Q: What does HISS give for C on Si's site near the interface of SiO2 on 4H-SiC(11-20) (2.1 Å into the amorphous SiO2 from interface 2, at a site bonded to 4 O) (remark: one site in one model; the same calculation in HSE06 missed its lab check)?
A: The ε(+1/0) − E_VBM, 4H-SiC is 1.23 eV.